First-principles data

rhombohedral ZnGa$_2$SnO$_6$ (R3); HSE06+BSE; median optical excitation energy: 8.962 eV
Mg3CdS4 (P-43m); DFT (PBEsol); median optical excitation energy: 6.446 eV
rhombohedral Cd$_2$BiSbO$_6$ (R-3); MS2; median optical excitation energy: 6.266 eV
triclinic ordered Ir$_2$Te$_{1.25}$S$_{1.75}$ (P1); r2SCAN meta-GGA; median optical excitation energy: 2.423 eV
GeCl3 (R-3), at 2 GPa; r2SCAN+D3(BJ); median optical excitation energy: 9.119 eV
triclinic Te$_2$O$_3$F$_2$ (P-1), +1.2% uniaxial strain along [100]; r2SCAN+D3(BJ); median optical excitation energy: 7.402 eV; energy relative to the unstrained structure: 0.072 meV/atom; uniaxial tensile stress (negative in compression): 0.398 GPa
MgZnSSe (P63mc); r2SCAN meta-GGA; median optical excitation energy: 6.729 eV
monoclinic HfPt$_2$Se$_6$ (C2/m); rev-vdW-DF2; median optical excitation energy: 2.392 eV; harmonic mean of the directional hole effective masses: 0.572 m0
tetragonal MgHgGe$_2$P$_4$ (I-4), +1.2% uniaxial strain along [001]; LAK; median optical excitation energy: 4.430 eV
tetragonal TeSe$_2$ (P4$_1$2$_1$2); DFT (PBEsol); median optical excitation energy: 1.843 eV
Mg4SSe2Te (Ama2); HSE06 hybrid DFT; median optical excitation energy: 7.067 eV; energy per atom referenced to the I-42m atomic arrangement: 13.57 meV/atom
orthorhombic ZnBi$_2$O$_6$ (Pnnm); r2SCAN meta-GGA (remark: doubtful: two programs disagree under PBEsol); median optical excitation energy: 3.364 eV